DFT results

Within r2SCAN+rVV10//rev-vdW-DF2, the reaction Al(C2H5)2(EtCp)* → Al(C2H5)(EtCp)* + C2H5* on Al/Ru-terminated RuAl(110) (remark: the same calculation in rev-vdW-DF2 missed its lab check; the slab's lower magnetic state isn't used) is found to have a transition-state energy relative to the gas-phase reactant of -3.49 eV.

Within RPBE//rev-vdW-DF2, the reaction Ru(chd)(CO)3* → Ru(chd)(CO)2* + CO* on Ru(10-15) precovered with 5.9 CO per nm² (1.69 nm² cell, chd: 1,3-cyclohexadiene) (remark: any barrier to entering the layer is left out) is found to have a transition-state energy relative to the gas-phase reactant of -0.35 eV.

Within rev-vdW-DF2, the reaction Ir(cod)(Cp)* → Ir(cyclo[CCHCHCHCH])(cod)* + H* on Ir(111) precovered with 5.6 CO per nm² (1.61 nm² cell, cod: 1,5-cyclooctadiene) (remark: this method missed its lab check on clean surfaces' barriers; the barrier may be too low, as DFT didn't follow the whole path; any barrier to entering the layer is left out) is found to have a transition-state energy relative to the gas-phase reactant of -1.13 eV.

the RhF6* → RhF5* + F* step on RhSi(011) with Si termination, MnP prototype, axes b < a < c, and 7.6 I per nm² preadsorbed (slab area 1.58 × 10⁻¹⁴ cm² per cell) was studied in rev-vdW-DF2 (remark: this method missed its lab check on clean surfaces' barriers; the layer rearranges into a higher form than its reference, and a lower one may exist; any barrier to entering the layer is left out), where its transition-state energy relative to the gas-phase reactant equals -4.19 eV.

Within RPBE//rev-vdW-DF2, the elementary step *SiCl3I → *SiCl2I + *Cl on the Ni/Si-terminated (010) facet of NiSi in the cell setting with b < a < c (remark: only an estimate, as no saddle converged) is found to have a transition-state energy relative to the gas-phase reactant of 0.56 eV.

Within optB88-vdW//rev-vdW-DF2, CH3CH2I* → C2H5* + I* on Mo(110) precovered with 5.3 I/nm² (slab area 1.12 × 10⁻¹⁴ cm² per cell) (remark: the same calculation in rev-vdW-DF2 missed its lab check on clean surfaces' barriers; any barrier to entering the layer is left out) is found to have a transition-state energy relative to the gas-phase reactant of -0.15 eV.

Within rev-vdW-DF2, MoO2Cl2* dissociation to MoOCl2* + O* on the (112) face of Si-terminated tetragonal MoSi2 carrying 6.5 CH3 per nm² (slab area 1.24 × 10⁻¹⁴ cm² per cell) (remark: this method missed its lab check on clean surfaces' barriers; the layer has a lower arrangement that the search missed; the surface itself rearranges; the layer rearranges into a higher form than its reference, and a lower one may exist; may include a further rebuilding of the surface) is found to have a transition-state energy relative to the gas-phase reactant of -1.94 eV and a transition-state destabilisation relative to the clean surface, both energies referenced to the gas (positive = less stable) of 0.63 eV.

Within r2SCAN+rVV10//rev-vdW-DF2, the reaction Rh(acac)(cod)* → Rh(cod)* + acac* on Rh(111) precovered with 23.5 B per nm² (1.57 nm² cell, acac: acetylacetonate, cod: 1,5-cyclooctadiene) (remark: the same calculation in rev-vdW-DF2 missed its lab check on clean surfaces' barriers; the layer has a lower arrangement that the search missed; the barrier may be far too high, as the path may not begin at the reactant's lowest pose; the saddle has no imaginary mode on a rigid slab; the surface itself rearranges; the search may have missed a lower arrangement of the layer; DFT didn't follow the whole path; the saddle is mainly another motion than the bond's breaking; the slab's lower magnetic state isn't used) is found to have a transition-state energy relative to the gas-phase reactant of -2.22 eV.

Within optB88-vdW//rev-vdW-DF2, Al(C2H5)3* → Al(C2H5)2* + C2H5* on the (110) face of CoAl, Al/Co-terminated, with 4.4 Cl nm⁻² preadsorbed (slab area 0.91 × 10⁻¹⁴ cm² per cell) (remark: the same calculation in rev-vdW-DF2 missed its lab check on clean surfaces' barriers; the saddle has no imaginary mode on a rigid slab; the layer rearranges into a higher form than its reference, and a lower one may exist) is found to have a transition-state energy relative to the gas-phase reactant of -0.84 eV.

Within rev-vdW-DF2, the reaction SiH3CH3* → SiH2CH3* + H* on Si-terminated CoSi2(111) precovered with 2.7 Me-amd per nm² (1.49 nm² cell, Me-amd: N,N'-dimethylacetamidinate) (remark: this method missed its lab check on clean surfaces' barriers; the layer has a lower arrangement that the search missed; counts from the reactant's rearranged layer; the top may be too high, as its layer is in a higher form than the reactant's) is found to have a transition-state energy relative to the gas-phase reactant of 0.43 eV.

Within RPBE//rev-vdW-DF2, Al(N,N'-diisopropylacetamidinate)Cl2* → AlCl2* + N,N'-diisopropylacetamidinate* on Al-terminated Ni2Al3(10-11) (iPr-amd: N,N'-diisopropylacetamidinate) is found to have a transition-state energy relative to the gas-phase reactant of 0.96 eV.

Within RPBE//rev-vdW-DF2, the fragmentation of adsorbed SiH3CH3 into adsorbed SiH2CH3 and one hydrogen adatom on the Si-terminated (111) face of C54 TiSi2 precovered with titanium at an areal density of 17.6 atoms/nm² (slab area 1.36 × 10⁻¹⁴ cm² per cell) (remark: the program warned about an electronic state) is found to have a transition-state energy relative to the gas-phase reactant of -1.37 eV.

the reaction Co(tmeda)Cl2* → CoCl2* + tmeda* on Co/Si-terminated CoSi(100) precovered with 14.1 Si per nm² (1.56 nm² cell, tmeda: tetramethylethylenediamine) was studied in optB88-vdW//rev-vdW-DF2 (remark: the same calculation in rev-vdW-DF2 missed its lab check on clean surfaces' barriers; the surface itself rearranges; a lower path, on which other bonds change too, may exist; only an estimate, as no saddle converged; further bonds break past the saddle), where its transition-state energy relative to the gas-phase reactant equals -1.64 eV.

Within RPBE//rev-vdW-DF2, the reaction Si2Cl6* → 2 SiCl3* on Si-terminated IrSi(011) (axes b < a < c) precovered with 19.1 Ir per nm² (slab area 1.57 × 10⁻¹⁴ cm² per cell) (remark: DFT didn't follow the whole path; the saddle is mainly another motion than the bond's breaking) is found to have a transition-state energy relative to the gas-phase reactant of 1.58 eV.

Within r2SCAN+rVV10//rev-vdW-DF2, SiH2I2* dissociation to SiH2I* + I* on the (112) face of Si-terminated tetragonal WSi2 carrying 9.6 CO per nm² (slab area 1.24 × 10⁻¹⁴ cm² per cell) (remark: the same calculation in rev-vdW-DF2 missed its lab check on clean surfaces' barriers; the layer has a lower arrangement that the search missed; the barrier may be too high, as the path starts above the reactants' lowest state; the surface itself rearranges; counts from the reactant's rearranged layer; the top may be too high, as its layer is in a higher form than the reactant's; the search may have missed a lower arrangement of the layer; may include a further rebuilding of the surface; the layer is metastable; only an estimate, as no saddle converged) is found to have a transition-state energy relative to the gas-phase reactant of 1.24 eV.

the reaction NiCp(NO)* → Ni(cyclo[CCHCHCHCH])(NO)* + H* on Si-terminated NiSi2(111) precovered with 5.2 I per nm² (slab area 1.15 × 10⁻¹⁴ cm² per cell) was studied in RPBE//rev-vdW-DF2, where its transition-state energy relative to the gas-phase reactant equals 2.57 eV.

Within r2SCAN+rVV10//rev-vdW-DF2, the reaction NbF5* → NbF4* + F* on Si-terminated NbSi2(10-12) precovered with 16.9 Nb per nm² (1.53 nm² cell) (remark: the same calculation in rev-vdW-DF2 missed its lab check on clean surfaces' barriers; the surface itself rearranges; the layer rearranges into a lower form than its reference; the layer is metastable; only an estimate, as no saddle converged) is found to have a transition-state energy relative to the gas-phase reactant of -5.52 eV and a transition-state destabilisation relative to the clean surface, both energies referenced to the gas (positive = less stable) of -4.53 eV.

the reaction Ni(CO)4* → Ni(CO)3* + CO* on Ni-terminated δ-Ni2Si(100) (axes b < a < c) precovered with 2.9 N(CH3)2 per nm² (1.05 nm² cell) was studied in r2SCAN+rVV10//rev-vdW-DF2 (remark: the same calculation in rev-vdW-DF2 missed its lab check on clean surfaces' barriers; may include the slab's own magnetism; the layer rearranges into a higher form than its reference, and a lower one may exist; the saddle is mainly another motion than the bond's breaking), where its transition-state energy relative to the gas-phase reactant equals -2.10 eV.

Within optB88-vdW//rev-vdW-DF2, the reaction Sc(acac)3* → Sc(CH3C(O)CHC(CH2)O)(acac)2* + H* on Al/Sc-terminated Al3Sc(111) precovered with 15.3 Al per nm² (2.03 nm² cell, acac: acetylacetonate) (remark: the same calculation in rev-vdW-DF2 missed its lab check on clean surfaces' barriers; the surface itself rearranges; the layer rearranges into a higher form than its reference, and a lower one may exist) is found to have a transition-state energy relative to the gas-phase reactant of -1.43 eV.

the reaction Cu(hfac)2* → Cu(CF3C(O)CC(CF3)O)(hfac)* + H* on Al-terminated θ-CuAl2(001) precovered with 1.6 CH3CH(CH2)CH3 per nm² (1.83 nm² cell, hfac: hexafluoroacetylacetonate) was studied in r2SCAN+rVV10//rev-vdW-DF2 (remark: the same calculation in rev-vdW-DF2 missed its lab check on clean surfaces' barriers; the layer has a lower arrangement that the search missed; the surface itself rearranges; the layer rearranges into a lower form than its reference), where its transition-state energy relative to the gas-phase reactant equals -4.00 eV and its transition-state destabilisation relative to the clean surface, both energies referenced to the gas (positive = less stable) equals -0.09 eV.

Within rev-vdW-DF2, the reaction Ti(N(CH3)2)2Cl2* → Ti(N(CH3)2)2Cl* + Cl* on Al-terminated Al3Ti(110) precovered with 2.9 CH3CH(CH2)CH3 per nm² (slab area 1.4 × 10⁻¹⁴ cm² per cell) (remark: this method missed its lab check on clean surfaces' barriers; the barrier may be too high, as the path starts above the reactants' lowest state; the layer rearranges into a higher form than its reference, and a lower one may exist; the search may have missed a lower arrangement of the layer) is found to have a transition-state energy relative to the gas-phase reactant of -0.38 eV and a transition-state destabilisation relative to the clean surface, both energies referenced to the gas (positive = less stable) of 1.26 eV.

Within RPBE//rev-vdW-DF2, Ni(CH2CHCH2)2* decomposition to Ni(CH2CHCH2)(CH2CHCH)* + H* over Al/Ni-terminated NiAl(110) with 22.4 atoms/nm² of predeposited nickel (slab area 0.94 × 10⁻¹⁴ cm² per cell) (remark: the surface itself rearranges) is found to have a transition-state energy relative to the gas-phase reactant of -0.87 eV.

Within RPBE//rev-vdW-DF2, the decomposition of SiHCl3* to SiCl3* + H* over silicon-terminated Mo3Si(110) with preadsorbed bromine (7.4 atoms/nm²) (slab area 1.35 × 10⁻¹⁴ cm² per cell) (remark: the layer rearranges into a higher form than its reference, and a lower one may exist; DFT didn't follow the whole path) is found to have a transition-state energy relative to the gas-phase reactant of 2.71 eV.

Within optB88-vdW//rev-vdW-DF2, dissociation of adsorbed HCl into adsorbed Cl and H on Al-terminated Al3Ta(110) precovered with 8.6 Cl per nm² (slab area 1.4 × 10⁻¹⁴ cm² per cell) (remark: the same calculation in rev-vdW-DF2 missed its lab check on clean surfaces' barriers; the layer has a lower arrangement that the search missed; the surface itself rearranges; may include a further rebuilding of the surface) is found to have a transition-state energy relative to the gas-phase reactant of 0.50 eV and a transition-state destabilisation relative to the clean surface, both energies referenced to the gas (positive = less stable) of 0.62 eV.